LDA gives Ga₂PSb (space group R3̄m) a ΔEf of 0.0 eV atom⁻¹.
PBE gives LaAlO₃ (space group P6̄m2) a ΔEf of -2.6 eV atom⁻¹. Experimentally, La2Al2O6 (R-3c) has a formation enthalpy of -3588 kJ/mol (298 K).